Crystal  Space group  System  Functional  Remark  Result
Al2RuCu2  I4/mmm  -  MACE-MPA-0 (machine-learned potential)  -  wavenumber of the lowest-lying optical phonon at the Brillouin zone centre (negative if imaginary) 123.5 1/cm
Nb2VW  P4/mmm  -  DFT-PBEsol  -  wavenumber of the lowest-lying optical phonon at the Brillouin zone centre (negative if imaginary) 127.9 1/cm
tetragonal CaPt2ZnSn  P4/nmm, #129  -  DFT-HSE06  -  wavenumber of the lowest-lying optical phonon at the Brillouin zone centre (negative if imaginary) 45.09 1/cm
monoclinic Cr3Pt7  C2/m, #12  -  MACE-MPA-0 (machine-learned potential)  -  wavenumber of the lowest-lying optical phonon at the Brillouin zone centre (negative if imaginary) 68.81 1/cm
rhombohedral LaCrH6  R-3m, #166  -  DFT-PBEsol  not the ground state  wavenumber of the lowest-lying optical phonon at the Brillouin zone centre (negative if imaginary) 70.63 1/cm
trigonal Hg6S5Se  P31m, #157  -  Stillinger-Weber (force field)  -  wavenumber of the lowest-lying optical phonon at the Brillouin zone centre (negative if imaginary) 52.96 1/cm
monoclinic ScInAl2O6  Cm, #8  fixed InGaAl2O6 cell  DFT-r2SCAN  -  wavenumber of the lowest-lying optical phonon at the Brillouin zone centre (negative if imaginary) 67.56 1/cm; ε∞ (isotropic average) 3.736; mean long-wavelength refractive index 1.933
tetragonal Ba2InSbO6  P4/mmm, #123  -  MACE-MPA-0 (machine-learned potential)  -  wavenumber of the lowest-lying optical phonon at the Brillouin zone centre (negative if imaginary) 81.51 1/cm
tetragonal CO2  P4_2/mnm, #136  at p = 4 GPa  PET-MAD-S 1.6+D3(BJ) (machine-learned potential)  -  wavenumber of the lowest-lying optical phonon at the Brillouin zone centre (negative if imaginary) 142.9 1/cm
trigonal Mo2W7  P-3m1, #164  -  PET-OMat-S (machine-learned potential)  -  wavenumber of the lowest-lying optical phonon at the Brillouin zone centre (negative if imaginary) 108.2 1/cm
rhombohedral Ni5Cu3  R-3m, #166  -  EAM (force field)  -  wavenumber of the lowest-lying optical phonon at the Brillouin zone centre (negative if imaginary) 130.6 1/cm
tetragonal Co2NiGe  P4/mmm, #123  -  DFT-PBEsol  doubtful: it relaxed to a cell whose proportions differ from the given one's by over 8%  wavenumber of the lowest-lying optical phonon at the Brillouin zone centre (negative if imaginary) 157.0 1/cm
PdLi4  Immm  -  DFT-PBEsol  -  wavenumber of the lowest-lying optical phonon at the Brillouin zone centre (negative if imaginary) 92.39 1/cm
Pd3In2  P-3m1  -  DFT-r2SCAN  -  wavenumber of the lowest-lying optical phonon at the Brillouin zone centre (negative if imaginary) 75.74 1/cm
hexagonal Ti2NbRuN4  P-6m2, #187  -  PET-OMat-S (machine-learned potential)  -  wavenumber of the lowest-lying optical phonon at the Brillouin zone centre (negative if imaginary) -170.4 1/cm
orthorhombic Co7Cu  Imm2, #44  -  MACE-MPA-0 (machine-learned potential)  -  wavenumber of the lowest-lying optical phonon at the Brillouin zone centre (negative if imaginary) 99.81 1/cm
cubic SrCu4Sn  F-43m, #216  -  PET-OMAD-S (machine-learned potential)  -  wavenumber of the lowest-lying optical phonon at the Brillouin zone centre (negative if imaginary) 101.4 1/cm
tetragonal Na2Mg2AsP  P-4m2, #115  -  PET-OMAD-S (machine-learned potential)  -  wavenumber of the lowest-lying optical phonon at the Brillouin zone centre (negative if imaginary) 117.3 1/cm
Zr4PtSi4  C2/m  -  PET-OMat-S (machine-learned potential)  -  wavenumber of the lowest-lying optical phonon at the Brillouin zone centre (negative if imaginary) 93.94 1/cm
monoclinic LiP3O8  C2/m, #12  -  DFT-PBEsol  -  wavenumber of the lowest-lying optical phonon at the Brillouin zone centre (negative if imaginary) -119.2 1/cm; ε∞ (isotropic average) 2.640; strong-absorption onset (α = 10 μm⁻¹) 6.511 eV; 589 nm reflectivity 6.630 %; index of refraction n for 589 nm light 1.694; extinction coefficient at 589 nm 0.000
tetragonal GeMo2C2Sn  I-4m2, #119  -  PET-MAD-S 1.6 (machine-learned potential)  -  wavenumber of the lowest-lying optical phonon at the Brillouin zone centre (negative if imaginary) -65.14 1/cm
tetragonal Gd2Au2In  P4/mbm, #127  -  DFT-r2SCAN  -  wavenumber of the lowest-lying optical phonon at the Brillouin zone centre (negative if imaginary) 49.71 1/cm
tetragonal Cu5AgSe  P4/mmm, #123  -  DFT-PBEsol  -  wavenumber of the lowest-lying optical phonon at the Brillouin zone centre (negative if imaginary) 89.85 1/cm
rhombohedral YSc2Al2N5  R3m, #160  -  SevenNet-0 (machine-learned potential)  -  wavenumber of the lowest-lying optical phonon at the Brillouin zone centre (negative if imaginary) 81.23 1/cm
HfZrS2Te2  -  2D sheet, uniaxial ΔL/L0 = +1% along the in-plane direction orthogonal to a shortest lattice vector  DFT-PBEsol  -  wavenumber of the lowest-lying optical phonon at the Brillouin zone centre (negative if imaginary) 61.33 1/cm
InScSe2  P4/mmm  -  PET-OMat-S (machine-learned potential)  -  wavenumber of the lowest-lying optical phonon at the Brillouin zone centre (negative if imaginary) 46.64 1/cm
rhombohedral Al8PAs5Sb2  R3m, #160  -  PET-OMat-S (machine-learned potential)  -  wavenumber of the lowest-lying optical phonon at the Brillouin zone centre (negative if imaginary) 33.29 1/cm
orthorhombic SrAg3  Pnma, #62  -  DFT-PBEsol  -  wavenumber of the lowest-lying optical phonon at the Brillouin zone centre (negative if imaginary) -30.09 1/cm
PdCo2Si4  R-3m  -  MACE-MPA-0 (machine-learned potential)  -  wavenumber of the lowest-lying optical phonon at the Brillouin zone centre (negative if imaginary) 84.24 1/cm
orthorhombic BaPt2Si  Pmmn, #59  -  MACE-MPA-0 (machine-learned potential)  -  wavenumber of the lowest-lying optical phonon at the Brillouin zone centre (negative if imaginary) 50.61 1/cm
tetragonal LaAg2BiO2Se2  P4mm, #99  -  DFT-PBEsol  -  wavenumber of the lowest-lying optical phonon at the Brillouin zone centre (negative if imaginary) 37.10 1/cm
tetragonal AuBGeS4  I-4, #82  -  DFT-r2SCAN  -  wavenumber of the lowest-lying optical phonon at the Brillouin zone centre (negative if imaginary) 34.91 1/cm